H-terminated Ge(001)-(2×1) except at the reaction site, reaction Si2Cl6(g) → SiCl3* + SiCl3* (dissociative adsorption) at the two atoms of one dimer (bare Ge and bare Ge), 2.56 nm² surface cell by rev-vdW-DF2//r2SCAN+rVV10 (remark: r2SCAN+rVV10 missed its lab check on barriers; a higher saddle may lie on the way; a lower path may exist; other bonds change too) → Ea from an intermediate 1.80 eV, apparent barrier referenced to separated reactants 0.36 eV, reverse barrier 2.36 eV
bare β-Ga2O3(010) surface, reaction H2 → H* + H* (dissociative adsorption), 1.37 nm² surface cell by RPBE//r2SCAN+rVV10 (remark: r2SCAN+rVV10 missed its lab check on barriers) → transition-state energy relative to the adsorbed state 0.10 eV, apparent barrier referenced to separated reactants 0.13 eV
β-Si3N4(10-10) with surface group densities of 4.5 nm⁻² for NH2 and 4.5 nm⁻² for NH, etch step (*N)3Si(NH2) + HCl(g) → (*N)2SiCl(NH2) + *NH (HCl breaking the Si-N back bond), 1.32 nm² surface cell by RPBE//r2SCAN+rVV10 (remark: r2SCAN+rVV10 missed its lab check on barriers; a higher saddle may lie on the way; a proton is already shared or passed in the adsorbed state; the saddle covers only a later part of the step) → intrinsic activation barrier (referenced to the adsorbed reactants) 2.21 eV
H-terminated InN(0001) apart from the reaction site, reaction SiH2Cl2(g) + NH2* → NH(SiH2Cl)* + HCl(g) (exchange with a surface group; the two bonds swap partners) at a surface In atom, θ_H = 0.75 ML, neighbouring In site occupied by H, cell area 1.30 nm² by rev-vdW-DF2//r2SCAN+rVV10 (remark: not checked against measurements; a higher saddle may lie on the way; the saddle may be that of another motion; the surface rearranged as it relaxed) → Ea from an intermediate 1.86 eV, apparent barrier referenced to separated reactants -0.01 eV, reverse reaction barrier measured from an intermediate 1.82 eV, energetic span δE, max(Ej − Ei) with state j after state i, desorption included 1.96 eV
otherwise H-covered Si(110), reaction SiCl4(g) → SiCl3* + Cl* (dissociative adsorption) at two top atoms that face each other across a trough (bare Si and bare Si), 1.25 nm² cell by HSE06-D3(BJ)//r2SCAN+rVV10 (remark: r2SCAN+rVV10 missed its lab check on barriers) → transition-state energy relative to the adsorbed state 0.59 eV, apparent barrier referenced to separated reactants 0.11 eV, reverse barrier 2.60 eV, overall energy barrier (largest rise from any state to a later one) 0.59 eV
clean ZnO(10-10) (wurtzite), reaction MeOH → OMe* + H* (dissociative adsorption), 1.34 nm² surface cell by RPBE//r2SCAN+rVV10 (remark: r2SCAN+rVV10 missed its lab check on barriers) → transition-state energy relative to the adsorbed state 0.56 eV, apparent barrier referenced to separated reactants -0.13 eV, reverse barrier 0.19 eV
α-cristobalite SiO2(101) slab with 4.9 single Si–OH groups per square nanometer of surface, reaction Zn-O-H* + LaCp3 → Zn-O-La(C5H5)2* + CpH (next cycle's ligand exchange; following O-H* + ZnMe2 → O-ZnMe* + CH4 and then O-ZnMe* + H2O → O-Zn(OH)* + CH4; the grafted Zn is bonded to one O and one OH of the surface), 1.63 nm² supercell by RPBE//r2SCAN+rVV10 (remark: r2SCAN+rVV10 missed its lab check on barriers; other bonds change too) → transition-state energy above the adsorbed reactants 0.29 eV, E(TS) − E(separated reactants) 0.48 eV, backward activation energy from the adsorbed product complex 0.68 eV, overall barrier height including desorption, max(Ej − Ei) over all states i and later states j 0.48 eV
adsorbate-free monoclinic ZrO2(-111), reaction ZnEt* → Zn* + Et* (further dissociation; following ZnEt2 → ZnEt* + Et*; the grafted Zn is bonded to one O of the surface), 1.33 nm² surface cell by rev-vdW-DF2//r2SCAN+rVV10 (remark: not checked against measurements; the saddle may be that of another motion) → forward activation energy 2.27 eV, reverse barrier 0.03 eV, overall energy barrier (largest rise from any state to a later one) 2.27 eV